Computed values

1. Sn4Rh2Ca (Pnma): r²SCAN product of resistivity and electron mean free path along the least favourable axis 65.3 ×10⁻¹⁶ Ω m²